Relaxed structures from a DFT study of interstitial N at the (011) twin boundary in MnP-type NiSi

They can include metastable forms and reference structures, such as a clean host or a free molecule. Learned potentials proposed many of the starting structures, and made any amorphous part.

A slab (NNi80Si80), relaxed in r2SCAN with the first 24 atoms held:
161
Lattice="5.111 6.4961 0 -5.111 6.4961 0 0 0 40.47" pbc="T T F"
Si -0.293 2.347 19.711
Si 0.298 5.595 19.711
Si -0.293 8.843 19.711
Si 0.298 12.091 19.711
Si -2.95 4.055 20.719
Si 2.161 4.055 20.719
Si -2.156 7.303 20.719
Si 2.955 7.303 20.719
Ni 1.278 2.13 21.662
Ni -1.276 2.772 21.68
Ni -1.273 5.379 21.662
Ni 3.838 5.378 21.662
Ni -3.829 6.02 21.68
Ni 1.282 6.02 21.68
Ni 1.278 8.627 21.662
Ni -1.276 9.268 21.68
Si -0.399 0.802 22.62
Si 0.404 4.05 22.62
Si -0.399 7.298 22.62
Si 0.404 10.546 22.62
Si -2.842 5.568 23.636
Si 2.269 5.568 23.636
Si -2.263 8.816 23.636
Si 2.848 8.816 23.636
Si -2.956 5.7 6.499
Si 2.155 5.7 6.499
Si -2.15 8.949 6.5
Si 2.961 8.949 6.5
Ni 1.284 3.753 7.282
Ni -1.278 7.001 7.282
Ni 3.833 7.001 7.282
Ni 1.284 10.249 7.282
Ni -1.343 4.39 7.51
Ni -3.763 7.638 7.51
Ni 1.348 7.638 7.51
Ni -1.343 10.886 7.51
Si -0.347 2.453 8.208
Si 0.352 5.701 8.208
Si -0.347 8.949 8.208
Si 0.352 12.197 8.208
Si -2.885 4.216 9.258
Si 2.226 4.216 9.258
Si -2.221 7.464 9.258
Si 2.89 7.464 9.258
Ni 1.233 2.281 10.024
Ni -1.228 5.53 10.024
Ni 3.883 5.53 10.024
Ni 1.233 8.778 10.024
Ni -1.305 2.857 10.341
Ni -3.801 6.105 10.341
Ni 1.31 6.105 10.342
Ni -1.305 9.353 10.341
Si -0.355 0.92 11.127
Si 0.36 4.168 11.126
Si -0.355 7.416 11.127
Si 0.36 10.664 11.126
Si -2.197 5.81 12.091
Si 2.914 5.81 12.09
Si -2.909 9.057 12.09
Si 2.202 9.057 12.09
Ni -1.236 3.866 12.879
Ni -3.869 7.114 12.879
Ni 1.242 7.114 12.879
Ni -1.236 10.362 12.879
Ni 1.319 4.451 13.206
Ni -1.314 7.699 13.207
Ni 3.797 7.699 13.206
Ni 1.319 10.947 13.206
Si 0.365 2.506 13.996
Si -0.36 5.754 13.996
Si 0.365 9.002 13.996
Si -0.36 12.25 13.996
Si -2.194 4.115 14.96
Si 2.917 4.115 14.96
Si -2.912 7.363 14.96
Si 2.199 7.363 14.96
Ni -1.236 2.17 15.735
Ni -3.87 5.418 15.736
Ni 1.241 5.418 15.736
Ni -1.236 8.666 15.736
Ni 1.317 2.75 16.084
Ni -1.312 5.998 16.083
Ni 3.8 5.998 16.083
Ni 1.317 9.246 16.083
Si 0.368 0.803 16.875
Si -0.363 4.051 16.875
Si 0.369 7.3 16.875
Si -0.363 10.547 16.874
Si -2.903 5.648 17.824
Si 2.208 5.648 17.824
Si -2.203 8.896 17.824
Si 2.909 8.896 17.823
Ni 1.243 3.716 18.601
Ni -1.237 6.965 18.6
Ni 3.874 6.964 18.601
Ni 1.243 10.212 18.6
Ni -1.333 4.27 18.975
Ni -3.772 7.518 18.977
Ni 1.339 7.518 18.977
Ni -1.333 10.767 18.975
Ni -1.211 4.242 24.354
Ni -3.892 7.487 24.357
Ni 1.224 7.484 24.363
Ni -1.216 10.735 24.355
Ni 1.32 3.693 24.743
Ni -1.313 6.939 24.745
Ni 3.8 6.938 24.742
Ni 1.319 10.188 24.74
Si -0.336 2.371 25.508
Si 0.35 5.62 25.534
Si -0.344 8.869 25.51
Si 0.346 12.113 25.519
Si -2.181 4.021 26.456
Si 2.915 4.019 26.466
Si -2.937 7.257 26.469
Si 2.204 7.26 26.469
Ni 1.25 9.221 27.247
Ni 1.238 2.704 27.272
Ni -1.25 5.959 27.263
Ni 3.88 5.955 27.276
Ni -1.304 2.129 27.587
Ni -3.791 5.379 27.602
Ni 1.33 5.38 27.624
Ni -1.33 8.624 27.585
Si 0.35 7.333 28.317
Si 0.32 0.81 28.434
Si -0.359 4.072 28.379
Si -0.359 10.563 28.362
Si -2.908 8.912 29.34
Si 2.222 8.867 29.325
Si -2.197 5.661 29.355
Si 2.966 5.668 29.393
Ni 1.259 4.361 30.118
Ni -1.233 7.604 30.116
Ni 1.254 10.808 30.09
Ni 1.307 6.997 30.336
Ni 3.837 7.567 30.342
Ni -1.349 3.757 30.441
Ni -1.279 10.252 30.442
Ni -3.788 7.032 30.466
Si 0.37 2.509 31.197
Si -0.329 5.704 31.21
Si 0.386 8.902 31.25
Si -0.246 12.129 31.313
Si -2.934 4.011 32.235
Si 2.281 4.005 32.205
Si -2.164 7.266 32.23
Si 2.573 7.1 32.322
Ni -1.289 2.561 32.817
Ni -1.148 9.216 32.945
Ni -3.817 5.983 33.023
N 2.294 5.528 33.061
Ni 1.334 2.145 33.184
Ni -1.312 5.304 33.204
Ni 1.255 8.606 33.323
Ni 4.111 5.298 33.461
Si -0.327 0.843 33.902
Si 0.145 3.798 34.115
Si -0.593 7.393 34.072
Ni 0.889 5.879 34.214
Si 0.613 10.528 34.173

A slab (NNi80Si80), relaxed in r2SCAN with the first 24 atoms held:
161
Lattice="5.111 6.4961 0 -5.111 6.4961 0 0 0 40.47" pbc="T T F"
Si -0.293 2.347 19.711
Si 0.298 5.595 19.711
Si -0.293 8.843 19.711
Si 0.298 12.091 19.711
Si -2.95 4.055 20.719
Si 2.161 4.055 20.719
Si -2.156 7.303 20.719
Si 2.955 7.303 20.719
Ni 1.278 2.13 21.662
Ni -1.276 2.772 21.68
Ni -1.273 5.379 21.662
Ni 3.838 5.378 21.662
Ni -3.829 6.02 21.68
Ni 1.282 6.02 21.68
Ni 1.278 8.627 21.662
Ni -1.276 9.268 21.68
Si -0.399 0.802 22.62
Si 0.404 4.05 22.62
Si -0.399 7.298 22.62
Si 0.404 10.546 22.62
Si -2.842 5.568 23.636
Si 2.269 5.568 23.636
Si -2.263 8.816 23.636
Si 2.848 8.816 23.636
N -1.253 8.305 5.331
Si -2.584 8.814 6.251
Si -0.203 8.898 6.54
Si -2.967 5.669 6.559
Si 3.005 8.834 6.559
Si 2.209 5.612 6.657
Ni -1.269 6.955 7.163
Ni 1.228 3.699 7.306
Ni 1.328 10.21 7.258
Ni 3.841 6.931 7.409
Ni -1.358 4.297 7.509
Ni -3.81 7.543 7.614
Ni 1.316 7.568 7.573
Ni -1.314 10.738 7.572
Si 0.261 5.667 8.204
Si -0.362 2.407 8.33
Si 0.354 12.068 8.251
Si -2.092 7.452 9.192
Si -2.875 4.092 9.292
Si 2.222 4.168 9.261
Si 2.876 7.467 9.332
Ni 1.276 2.229 10.022
Ni 3.878 5.485 10.009
Ni -1.24 5.44 10.096
Ni 1.221 8.723 10.129
Ni -3.751 6.067 10.328
Ni 1.279 6.074 10.308
Ni -1.349 9.331 10.369
Ni -1.289 2.799 10.455
Si -0.312 0.853 11.124
Si 0.393 4.127 11.138
Si -0.398 7.395 11.104
Si 0.342 10.631 11.106
Si -2.201 5.798 12.119
Si 2.9 5.785 12.069
Si -2.885 9.031 12.095
Si 2.189 9.053 12.131
Ni -1.228 3.859 12.891
Ni -3.868 7.094 12.899
Ni 1.236 7.1 12.864
Ni -1.237 10.358 12.906
Ni 1.331 4.433 13.222
Ni -1.314 7.683 13.222
Ni 3.805 7.689 13.19
Ni 1.307 10.939 13.212
Si 0.372 2.491 13.994
Si -0.351 5.741 14.002
Si 0.358 8.99 13.999
Si -0.37 12.244 13.996
Si 2.201 7.359 14.943
Si -2.195 4.116 14.962
Si 2.921 4.114 14.976
Si -2.909 7.36 14.972
Ni -1.236 2.168 15.729
Ni -3.872 5.417 15.737
Ni 1.242 5.416 15.741
Ni -1.235 8.662 15.748
Ni 1.316 2.749 16.086
Ni -1.309 5.996 16.091
Ni 3.796 6.002 16.085
Ni 1.317 9.242 16.08
Si 0.366 0.803 16.877
Si -0.365 4.047 16.875
Si 0.373 7.297 16.876
Si -0.362 10.548 16.877
Si -2.905 5.648 17.825
Si 2.209 5.648 17.827
Si -2.202 8.898 17.829
Si 2.909 8.895 17.82
Ni 1.242 3.717 18.601
Ni -1.237 6.964 18.601
Ni 3.873 6.965 18.603
Ni 1.243 10.212 18.6
Ni -1.334 4.27 18.975
Ni -3.773 7.518 18.977
Ni 1.34 7.519 18.977
Ni -1.333 10.766 18.981
Ni -1.215 4.238 24.356
Ni -3.89 7.486 24.355
Ni 1.221 7.486 24.355
Ni -1.215 10.734 24.356
Ni 1.318 3.692 24.743
Ni -1.312 6.94 24.743
Ni 3.799 6.94 24.744
Ni 1.318 10.188 24.743
Si -0.34 2.37 25.516
Si 0.346 5.619 25.516
Si -0.34 8.867 25.516
Si 0.346 12.115 25.516
Si -2.186 4.018 26.465
Si 2.925 4.018 26.464
Si -2.919 7.266 26.464
Si 2.192 7.266 26.464
Ni 1.244 2.715 27.267
Ni -1.238 5.963 27.267
Ni 3.873 5.963 27.267
Ni 1.244 9.211 27.268
Ni -1.315 2.132 27.596
Ni -3.79 5.38 27.596
Ni 1.321 5.38 27.596
Ni -1.315 8.628 27.596
Si 0.357 0.827 28.376
Si -0.351 4.075 28.376
Si 0.357 7.323 28.376
Si -0.351 10.571 28.376
Si -2.192 5.675 29.345
Si 2.919 5.676 29.345
Si -2.913 8.923 29.345
Si 2.198 8.923 29.345
Ni 1.252 4.366 30.131
Ni -1.246 7.614 30.131
Ni 3.865 7.614 30.131
Ni 1.252 10.862 30.131
Ni -1.32 3.785 30.439
Ni -3.785 7.033 30.439
Ni 1.326 7.033 30.439
Ni -1.32 10.281 30.439
Si 0.34 2.473 31.21
Si -0.334 5.721 31.21
Si 0.34 8.97 31.21
Si -0.334 12.217 31.21
Si -2.899 3.955 32.262
Si 2.212 3.955 32.262
Si -2.207 7.203 32.262
Si 2.904 7.203 32.262
Ni -1.206 2.643 32.953
Ni -3.9 5.891 32.953
Ni 1.211 5.891 32.953
Ni -1.206 9.139 32.953
Ni 1.278 2.009 33.189
Ni -1.273 5.257 33.189
Ni 3.839 5.257 33.189
Ni 1.278 8.505 33.19
Si -0.4 0.707 33.965
Si 0.406 3.955 33.966
Si -0.4 7.203 33.965
Si 0.406 10.451 33.965

A slab (NNi80Si80), relaxed in r2SCAN with the first 24 atoms held:
161
Lattice="5.111 6.4961 0 -5.111 6.4961 0 0 0 40.47" pbc="T T F"
Si -0.293 2.347 19.711
Si 0.298 5.595 19.711
Si -0.293 8.843 19.711
Si 0.298 12.091 19.711
Si -2.95 4.055 20.719
Si 2.161 4.055 20.719
Si -2.156 7.303 20.719
Si 2.955 7.303 20.719
Ni 1.278 2.13 21.662
Ni -1.276 2.772 21.68
Ni -1.273 5.379 21.662
Ni 3.838 5.378 21.662
Ni -3.829 6.02 21.68
Ni 1.282 6.02 21.68
Ni 1.278 8.627 21.662
Ni -1.276 9.268 21.68
Si -0.399 0.802 22.62
Si 0.404 4.05 22.62
Si -0.399 7.298 22.62
Si 0.404 10.546 22.62
Si -2.842 5.568 23.636
Si 2.269 5.568 23.636
Si -2.263 8.816 23.636
Si 2.848 8.816 23.636
Si -2.045 2.708 6.275
Si -2.117 9.214 6.32
Si 2.09 5.972 6.422
Si -2.879 6.124 6.392
Ni 1.333 10.708 6.842
Ni 1.263 3.972 7.184
Ni 3.819 7.27 7.177
Ni -1.218 7.296 7.282
Ni -1.382 11.175 7.345
Ni -1.353 4.634 7.375
Ni 1.385 7.785 7.546
Ni -3.742 7.931 7.467
Si 0.329 12.469 8.066
Si -0.394 2.681 8.164
Si 0.353 5.865 8.171
Si -0.601 9.28 8.263
N 1.11 9.48 8.332
Si -2.884 4.206 9.08
Si 2.248 4.263 9.181
Si -2.235 7.531 9.257
Si 2.96 7.463 9.262
Ni 1.21 2.353 9.993
Ni 3.925 5.527 10.007
Ni -1.26 5.574 9.968
Ni -3.808 6.068 10.23
Ni 1.272 8.757 10.196
Ni -1.311 2.89 10.317
Ni 1.329 6.116 10.32
Ni -1.339 9.384 10.431
Si -0.318 0.938 11.11
Si 0.339 4.217 11.102
Si -0.359 7.411 11.119
Si 0.368 10.689 11.187
Si -2.213 5.801 12.053
Si 2.933 5.813 12.069
Si -2.959 9.068 12.099
Si 2.225 9.068 12.151
Ni -1.226 3.882 12.884
Ni -3.872 7.101 12.884
Ni 1.246 7.101 12.886
Ni -1.252 10.365 12.895
Ni 1.309 4.466 13.195
Ni -1.327 7.702 13.188
Ni 3.815 7.697 13.202
Ni 1.326 10.954 13.256
Si 0.369 2.516 13.999
Si -0.37 5.767 13.99
Si 0.361 8.994 13.992
Si -0.368 12.247 14.009
Si -2.181 4.124 14.974
Si 2.904 4.123 14.963
Si -2.911 7.364 14.961
Si 2.207 7.367 14.957
Ni -1.232 2.172 15.741
Ni -3.87 5.422 15.746
Ni 1.236 5.429 15.731
Ni -1.238 8.672 15.728
Ni 1.317 2.751 16.087
Ni -1.31 6.008 16.084
Ni 3.795 6.003 16.093
Ni 1.318 9.252 16.078
Si 0.37 0.804 16.881
Si -0.359 4.059 16.879
Si 0.369 7.309 16.875
Si -0.365 10.55 16.875
Si 2.204 5.649 17.824
Si -2.9 5.651 17.828
Si -2.203 8.895 17.822
Si 2.908 8.897 17.824
Ni 1.243 3.717 18.602
Ni -1.236 6.967 18.601
Ni 3.873 6.966 18.601
Ni 1.243 10.214 18.597
Ni -1.334 4.27 18.982
Ni -3.771 7.519 18.983
Ni 1.338 7.519 18.98
Ni -1.333 10.766 18.976
Ni -1.215 4.238 24.355
Ni -3.89 7.487 24.355
Ni 1.221 7.486 24.355
Ni -1.215 10.735 24.355
Ni 1.318 3.692 24.743
Ni -1.312 6.94 24.743
Ni 3.799 6.94 24.744
Ni 1.318 10.188 24.744
Si -0.34 2.371 25.515
Si 0.346 5.619 25.516
Si -0.339 8.867 25.516
Si 0.346 12.115 25.515
Si -2.186 4.018 26.464
Si 2.925 4.019 26.464
Si -2.919 7.266 26.464
Si 2.192 7.266 26.464
Ni 1.244 2.716 27.267
Ni -1.238 5.963 27.267
Ni 3.873 5.964 27.267
Ni 1.244 9.212 27.267
Ni -1.315 2.133 27.596
Ni -3.79 5.381 27.596
Ni 1.321 5.381 27.596
Ni -1.315 8.629 27.596
Si 0.357 0.827 28.376
Si -0.351 4.075 28.377
Si 0.357 7.323 28.376
Si -0.351 10.572 28.376
Si -2.192 5.677 29.345
Si 2.919 5.677 29.345
Si -2.913 8.925 29.345
Si 2.198 8.924 29.345
Ni 1.252 4.367 30.131
Ni -1.246 7.615 30.132
Ni 3.865 7.615 30.131
Ni 1.252 10.863 30.131
Ni -1.32 3.786 30.439
Ni -3.785 7.035 30.439
Ni 1.326 7.034 30.439
Ni -1.32 10.283 30.439
Si 0.34 2.474 31.21
Si -0.334 5.722 31.21
Si 0.34 8.971 31.21
Si -0.333 12.218 31.21
Si -2.899 3.957 32.262
Si 2.213 3.957 32.262
Si -2.207 7.204 32.262
Si 2.904 7.204 32.262
Ni -1.206 2.645 32.953
Ni -3.899 5.893 32.954
Ni 1.212 5.893 32.953
Ni -1.206 9.141 32.953
Ni 1.279 2.01 33.19
Ni -1.273 5.258 33.189
Ni 3.839 5.258 33.189
Ni 1.279 8.506 33.19
Si -0.4 0.708 33.965
Si 0.406 3.956 33.965
Si -0.4 7.204 33.965
Si 0.406 10.452 33.966

A slab (NNi80Si80), relaxed in r2SCAN with the first 24 atoms held:
161
Lattice="5.111 6.4961 0 -5.111 6.4961 0 0 0 40.47" pbc="T T F"
Si -0.293 2.347 19.711
Si 0.298 5.595 19.711
Si -0.293 8.843 19.711
Si 0.298 12.091 19.711
Si -2.95 4.055 20.719
Si 2.161 4.055 20.719
Si -2.156 7.303 20.719
Si 2.955 7.303 20.719
Ni 1.278 2.13 21.662
Ni -1.276 2.772 21.68
Ni -1.273 5.379 21.662
Ni 3.838 5.378 21.662
Ni -3.829 6.02 21.68
Ni 1.282 6.02 21.68
Ni 1.278 8.627 21.662
Ni -1.276 9.268 21.68
Si -0.399 0.802 22.62
Si 0.404 4.05 22.62
Si -0.399 7.298 22.62
Si 0.404 10.546 22.62
Si -2.842 5.568 23.636
Si 2.269 5.568 23.636
Si -2.263 8.816 23.636
Si 2.848 8.816 23.636
Si -2.956 5.704 6.502
Si 2.155 5.704 6.502
Si -2.151 8.953 6.503
Si 2.96 8.953 6.503
Ni 1.283 3.757 7.286
Ni -1.279 7.005 7.285
Ni 3.832 7.005 7.286
Ni 1.283 10.254 7.286
Ni -1.343 4.394 7.514
Ni -3.764 7.642 7.513
Ni 1.347 7.642 7.513
Ni -1.343 10.89 7.514
Si -0.347 2.457 8.211
Si 0.351 5.705 8.211
Si -0.347 8.953 8.211
Si 0.352 12.201 8.211
Si -2.886 4.22 9.261
Si 2.225 4.22 9.261
Si -2.221 7.467 9.261
Si 2.89 7.468 9.261
Ni 1.233 2.285 10.027
Ni -1.229 5.534 10.027
Ni 3.882 5.534 10.027
Ni 1.233 8.782 10.027
Ni -1.305 2.861 10.345
Ni -3.802 6.109 10.345
Ni 1.309 6.109 10.345
Ni -1.305 9.357 10.345
Si -0.355 0.924 11.13
Si 0.359 4.172 11.129
Si -0.355 7.42 11.129
Si 0.36 10.668 11.129
Si -2.197 5.813 12.093
Si 2.914 5.813 12.093
Si -2.909 9.061 12.093
Si 2.202 9.061 12.093
Ni -1.237 3.869 12.882
Ni -3.87 7.118 12.882
Ni 1.241 7.118 12.882
Ni -1.237 10.366 12.882
Ni 1.318 4.454 13.208
Ni -1.314 7.702 13.209
Ni 3.797 7.702 13.209
Ni 1.319 10.95 13.209
Si 0.365 2.51 13.998
Si -0.361 5.758 13.998
Si 0.365 9.006 13.998
Si -0.36 12.253 13.998
Si -2.194 4.118 14.962
Si 2.917 4.118 14.962
Si -2.912 7.365 14.962
Si 2.198 7.366 14.963
Ni -1.236 2.172 15.738
Ni -3.87 5.42 15.737
Ni 1.241 5.42 15.737
Ni -1.236 8.669 15.738
Ni 1.317 2.752 16.086
Ni -1.312 6 16.086
Ni 3.799 6 16.084
Ni 1.317 9.249 16.085
Si 0.368 0.805 16.876
Si -0.364 4.053 16.876
Si 0.368 7.301 16.876
Si -0.364 10.55 16.877
Si -2.904 5.648 17.825
Si 2.207 5.648 17.824
Si -2.203 8.897 17.825
Si 2.909 8.897 17.825
Ni 1.242 3.717 18.601
Ni -1.238 6.965 18.601
Ni 3.874 6.965 18.601
Ni 1.242 10.213 18.601
Ni -1.334 4.271 18.977
Ni -3.773 7.519 18.977
Ni 1.339 7.519 18.977
Ni -1.334 10.767 18.978
Ni -1.215 4.241 24.361
Ni -3.891 7.486 24.351
Ni 1.221 7.488 24.357
Ni -1.216 10.733 24.358
Ni 1.32 3.691 24.741
Ni -1.312 6.941 24.739
Ni 3.796 6.941 24.747
Ni 1.317 10.188 24.745
Si -0.339 2.372 25.51
Si 0.349 5.619 25.513
Si -0.341 8.865 25.524
Si 0.341 12.115 25.514
Si -2.181 4.011 26.469
Si 2.924 4.017 26.465
Si -2.915 7.26 26.457
Si 2.185 7.264 26.467
Ni 1.25 2.711 27.256
Ni -1.231 5.962 27.257
Ni 3.863 5.96 27.276
Ni 1.238 9.21 27.266
Ni -1.316 2.123 27.584
Ni -3.791 5.373 27.584
Ni 1.319 5.379 27.599
Ni -1.32 8.623 27.615
Si 0.369 0.831 28.35
Si -0.333 4.062 28.368
Si 0.354 7.321 28.39
Si -0.362 10.567 28.37
Si -2.193 5.669 29.327
Si 2.187 8.898 29.34
Si 2.899 5.66 29.361
Si -2.93 8.935 29.366
Ni 3.875 7.606 30.087
Ni 1.24 10.853 30.078
Ni 1.252 4.362 30.219
Ni -1.258 7.591 30.191
Ni -1.316 3.763 30.397
Ni -3.791 7.041 30.396
Ni -1.318 10.259 30.445
Ni 1.319 7.028 30.458
Si -0.37 5.685 31.175
Si -0.346 12.215 31.164
Si 0.314 2.47 31.299
Si 0.336 8.963 31.272
Si -2.86 3.956 32.137
Si 2.97 7.264 32.238
Si 2.29 3.963 32.346
Si -2.387 7.515 32.251
Ni -3.911 6.017 32.806
Ni -1.24 2.651 33.029
N -0.479 5.686 32.951
Ni 1.441 5.917 32.986
Ni -1.118 9.147 33.102
Ni 3.937 5.283 33.202
Ni 1.305 8.554 33.226
Ni 1.192 2.242 33.355
Si -0.381 0.74 33.972
Ni -2.061 4.947 33.979
Si 0.684 10.63 34.026
Si 0.11 4.271 34.102
Si -0.421 7.116 34.085

A slab (NNi80Si80), relaxed in r2SCAN with the first 24 atoms held:
161
Lattice="5.111 6.4961 0 -5.111 6.4961 0 0 0 40.47" pbc="T T F"
Si -0.293 2.347 19.711
Si 0.298 5.595 19.711
Si -0.293 8.843 19.711
Si 0.298 12.091 19.711
Si -2.95 4.055 20.719
Si 2.161 4.055 20.719
Si -2.156 7.303 20.719
Si 2.955 7.303 20.719
Ni 1.278 2.13 21.662
Ni -1.276 2.772 21.68
Ni -1.273 5.379 21.662
Ni 3.838 5.378 21.662
Ni -3.829 6.02 21.68
Ni 1.282 6.02 21.68
Ni 1.278 8.627 21.662
Ni -1.276 9.268 21.68
Si -0.399 0.802 22.62
Si 0.404 4.05 22.62
Si -0.399 7.298 22.62
Si 0.404 10.546 22.62
Si -2.842 5.568 23.636
Si 2.269 5.568 23.636
Si -2.263 8.816 23.636
Si 2.848 8.816 23.636
Si -2.956 5.7 6.501
Si 2.155 5.7 6.501
Si -2.15 8.949 6.502
Si 2.961 8.949 6.502
Ni 1.283 3.754 7.285
Ni -1.278 7.002 7.284
Ni 3.833 7.002 7.284
Ni 1.284 10.25 7.285
Ni -1.343 4.391 7.513
Ni -3.763 7.639 7.512
Ni 1.348 7.639 7.512
Ni -1.343 10.887 7.513
Si -0.347 2.454 8.21
Si 0.352 5.702 8.21
Si -0.347 8.95 8.21
Si 0.352 12.198 8.21
Si -2.885 4.216 9.26
Si 2.226 4.216 9.26
Si -2.221 7.464 9.26
Si 2.89 7.464 9.26
Ni 1.233 2.282 10.026
Ni -1.228 5.53 10.026
Ni 3.883 5.53 10.026
Ni 1.233 8.778 10.026
Ni -1.305 2.858 10.343
Ni -3.801 6.106 10.344
Ni 1.31 6.106 10.344
Ni -1.305 9.354 10.343
Si -0.355 0.921 11.128
Si 0.36 4.169 11.128
Si -0.355 7.417 11.129
Si 0.36 10.665 11.128
Si -2.197 5.81 12.092
Si 2.914 5.81 12.092
Si -2.909 9.058 12.092
Si 2.202 9.058 12.092
Ni -1.236 3.867 12.881
Ni -3.87 7.115 12.881
Ni 1.241 7.115 12.88
Ni -1.236 10.363 12.881
Ni 1.319 4.451 13.207
Ni -1.314 7.699 13.208
Ni 3.797 7.699 13.208
Ni 1.319 10.947 13.208
Si 0.365 2.507 13.997
Si -0.36 5.755 13.997
Si 0.365 9.003 13.998
Si -0.36 12.251 13.997
Si -2.194 4.116 14.961
Si 2.917 4.115 14.961
Si -2.912 7.363 14.962
Si 2.199 7.363 14.961
Ni -1.236 2.17 15.736
Ni -3.87 5.418 15.737
Ni 1.241 5.418 15.737
Ni -1.236 8.666 15.738
Ni 1.317 2.751 16.085
Ni -1.312 5.999 16.084
Ni 3.799 5.999 16.084
Ni 1.317 9.247 16.084
Si 0.368 0.804 16.875
Si -0.364 4.051 16.875
Si 0.369 7.3 16.876
Si -0.363 10.548 16.875
Si -2.903 5.648 17.825
Si 2.208 5.648 17.825
Si -2.203 8.897 17.825
Si 2.909 8.896 17.824
Ni 1.243 3.717 18.601
Ni -1.237 6.965 18.6
Ni 3.874 6.964 18.6
Ni 1.243 10.212 18.6
Ni -1.334 4.27 18.976
Ni -3.772 7.519 18.977
Ni 1.339 7.518 18.977
Ni -1.333 10.767 18.977
Ni -1.215 4.242 24.363
Ni -3.889 7.487 24.358
Ni 1.22 7.485 24.356
Ni -1.215 10.734 24.351
Ni 1.316 3.691 24.74
Ni 3.799 6.938 24.74
Ni 1.321 10.188 24.743
Ni -1.312 6.941 24.75
Si -0.346 2.371 25.511
Si 0.347 5.619 25.525
Si -0.339 8.871 25.516
Si 0.347 12.114 25.513
Si -2.179 4.026 26.472
Si 2.916 4.019 26.459
Si -2.925 7.262 26.468
Si 2.195 7.268 26.462
Ni 1.234 2.708 27.25
Ni -1.237 5.969 27.285
Ni 3.873 5.968 27.253
Ni 1.253 9.217 27.263
Ni -1.313 2.138 27.598
Ni -3.789 5.384 27.598
Ni 1.322 5.384 27.609
Ni -1.317 8.631 27.592
Si 0.335 0.822 28.401
Si -0.344 4.074 28.4
Si 0.373 7.335 28.37
Si -0.355 10.58 28.352
Si 2.938 5.698 29.344
Si -2.928 8.935 29.323
Si -2.209 5.679 29.358
Si 2.209 8.938 29.35
Ni -1.247 7.618 30.086
Ni 1.232 10.87 30.125
Ni 1.264 4.403 30.151
Ni 3.859 7.625 30.196
Ni 1.341 7.048 30.437
Ni -1.327 10.276 30.39
Ni -1.329 3.809 30.469
Ni -3.812 7.037 30.459
Si 0.372 2.518 31.156
Si -0.306 5.758 31.229
Si 0.323 8.97 31.194
Si -0.37 12.188 31.268
Si -2.186 7.229 32.217
Si -2.946 4.001 32.258
Si 2.247 4.027 32.287
Si 2.88 7.189 32.331
Ni -1.255 2.683 32.857
Ni -1.193 9.197 32.94
Ni -3.919 5.937 32.974
Ni 1.337 2.025 33.084
Ni 1.205 5.886 33.147
Ni -1.294 5.311 33.179
Ni 1.256 8.529 33.181
Ni 3.839 5.339 33.345
Si 0.295 3.951 33.955
Si -0.459 7.279 33.965
Si 0.417 10.473 33.991
Si -0.337 0.777 34.08
N -0.026 2.387 34.617
